DFT results

Compound  Case  Theory  Remark  ⁶⁷Zn quadrupolar coupling constant C_Q [MHz]  η<sub>Q</sub>
amorphous gallium zinc oxide with an atomic Ga:Zn ratio of 1:2  Zn atom (bonded to 4 O; 2.67 Å from the defect) at interstitial H (charge -1; as a hydroxyl; nearest metals Ga at 2.5 Å, Zn at 2.6 Å, Ga at 2.7 Å, Zn at 2.7 Å and Zn at 2.7 Å)  DFT-r2SCAN  such values missed their lab check; a learned potential made the glass; metals trap two of the electrons, and in HSE06 such forms are almost never as stable as charge +1  26.2  0.85